HSEsol run on wurtzite zinc(II) oxide (P63mc), Al_Zn–N_O complex, most stable geometry for each charge state (remark: not checked against measurements) finished: V_rel (q = 0) = -3.1 Å³, slope of the defect formation energy versus biaxial strain in the (001) plane (tensile positive) for charge state 0 = 32 meV/%, lowest slope of formation energy vs. tensile strain among defect orientations, uniaxial stress along [100], charge 0 = 8 meV/%, dE_f/dε for uniaxial stress ∥ [100] (ε > 0 in tension, q = 0, max. over orientations) = 10 meV/%
r2SCAN+rVV10 + harmonic transition-state theory on rescaled r2SCAN geometries and vibrations run on hafnium diboride (HfB2) (P6/mmm), F_i migration, in the (001) plane, along the fastest axis (remark: not checked against measurements; most of the impurity would be trapped at vacancies, so a measured diffusivity would be lower) finished: common logarithm of the diffusion constant in m² s⁻¹ at 100 °C = -25.9, common logarithm of the diffusion constant in m² s⁻¹ at 400 °C = -17.0, common logarithm of the diffusion constant in m² s⁻¹ at 800 °C = -12.9, apparent activation energy of the diffusion coefficient at 400 °C = 1.48 eV, log10 of the diffusion pre-exponential factor D0 (m²/s) at 400 °C = -6.0
r²SCAN run on cubic STO, Rh_Sr (remark: the spin is unsure) finished: unpaired-electron count n_unp at a net charge of +3 = 0.0, unpaired-electron count n_unp at a net charge of +2 = 1, unpaired-electron count n_unp at a net charge of +1 = 0.0, unpaired-electron count n_unp at a net charge of 0 = 1, unpaired-electron count n_unp at a net charge of -1 = 0.0, on-site magnetic moment of Rh in the +2 charge state, integrated over the PAW sphere = 0.67 μB
RPBE at r2SCAN's lattice run on wurtzite AlN (P63mc), B on Al's site next to a vacancy of Al, charge 0, C1 symmetry, atom: the defect's B, with 4 N as neighbours (remark: the ground state's spin is unsure) finished: highest local vibrational mode (LVM) frequency with only this atom allowed to move = 710 cm-1
r2SCAN+rVV10 run on Ag on N's site in free-standing monolayer h-BN (remark: such values missed their lab check) finished: ε(2+/+) − Ev = -1.15 eV, ε(+2/+1) vs. vacuum = -7.19 eV, ε(+/0) − Ev = 1.02 eV, ε(+1/0) vs. vacuum = -5.02 eV, ε(0/-) − Ev = 4.57 eV, ε(0/-1) vs. vacuum = -1.47 eV
optB88-vdW//rev-vdW-DF2 run on the reaction HfCpCl3* + H* → HfCl3* + CpH* on Si-terminated HfSi(210) (axes b < c < a) (remark: this method puts whole depositions too far uphill) finished: reaction energy at infinite separation of the adsorbed species = 0.65 eV
r2SCAN+rVV10 run on layered hexagonal (held flat) AlN with O on 6.25% of anion sites and compensating vacancies on 2.08% of cation sites, clamped to the wurtzite phase's (0001) plane at -3% biaxial strain, Al47N45O3 cell finished: volume per cation = 17.98 Å³, ratio of lattice constants c/a = 1.521, σin-plane, mean (+ tensile, − compressive) = -57.1 GPa
HISS run on regular Si atom (as a self-trapping site) near the interface of SiO2 on Si(001), layer: amorphous SiO2, distance from interface 2: 2.3 Å, bonded atoms: 4 O (remark: one site in one model; shallow levels aren't counted) finished: stable charge q for EV ≤ EF ≤ EC of Si = 0.00 e